Computed values

[r2SCAN with HSE06 band edges] KTaP₂O₆(P₂O₇) in P2₁2₁2₁, #19, K self-interstitial (Kᵢ) (remark: further charges may be stable): emission width at 300 K (hole capture at charge 0) = 0.80 eV
[r2SCAN+rVV10 with HSE06 band edges] Ag₂SnSeS₂ in Cmc2₁, #36, Se vacancy (V_Se) (remark: further charges may be stable): emission width at 300 K (hole capture at charge -1) = 0.21 eV
[r2SCAN with HSE06 band edges] Sr₂BiV₃O₁₁ in P1̄, #2, substitutional F on the O site (F_O), Wyckoff 2i, at 0.08 0.26 0.97 in direct coordinates: emission width at 300 K (hole capture at charge 0) = 0.73 eV
[r2SCAN with HSE06 band edges] tetragonal lead titanium oxide, interstitial Ru (Ruᵢ) (remark: further charges may be stable): emission width at 300 K (hole capture at charge 0) = 0.40 eV
[r2SCAN with HSE06 band edges] BaBiSbO₆ in P3̄1c, #163, Sb vacancy (V_Sb): emission width at 300 K (electron capture at charge +2) = 0.54 eV
[hybrid DFT (HSE06)] monoclinic hafnium dioxide in P2₁/c, #14, substitutional H on the O site (H_O), 4e Wyckoff site, (x, y, z) = (0.43, 0.17, 0.66): emission width at 300 K (hole capture at charge 0) = 0.64 eV
[r2SCAN with HSE06 band edges] BaTa₂O₆ (barium metatantalate) in P3̄1m, #162, substitutional Ti on the Ta site (Ti_Ta): emission width at 300 K (electron capture at charge 0) = 0.80 eV
[r2SCAN with HSE06 band edges] Ba₃NF₃ in P2₁/m, #11, Ba vacancy (V_Ba), 2e Wyckoff site, (x, y, z) = (0.22, 0.25, 0.92) (remark: further charges may be stable): emission width at 300 K (electron capture at charge -1) = 0.45 eV
[r2SCAN+rVV10 with HSE06 band edges] Cd₃TeS₂ in Fdd2, #43, S antisite on the Cd site (S_Cd), Wyckoff position 16b at (0.02, 0.08, 0.51) (remark: further charges may be stable): emission width at 300 K (hole capture at charge -1) = 0.44 eV
[r2SCAN with HSE06 band edges] Zn₃Mo₂O₉ in P2₁/m, #11, Zn self-interstitial (Znᵢ) (remark: further charges may be stable): emission width at 300 K (hole capture at charge +1) = 0.53 eV
[r2SCAN+rVV10 with HSE06 band edges] MgCd₂ZnSe₄ in I4̄, #82, Mg vacancy (V_Mg) (remark: further charges may be stable): emission width at 300 K (electron capture at charge -1) = 0.38 eV
[r2SCAN with HSE06 band edges] CuAlCl₄ (cuprous aluminum chloride) in P4̄2c, #112, Cu vacancy (V_Cu) (remark: further charges may be stable): emission width at 300 K (electron capture at charge 0) = 0.41 eV